As2MgPd7Sb2 (space group C2/m), substitutional P impurity at the As site, 1 in 8
functional: optB88-vdW
D(E) averaged from about 0.4 eV below to about 0.4 eV above E_F: 0.444 states/eV per atom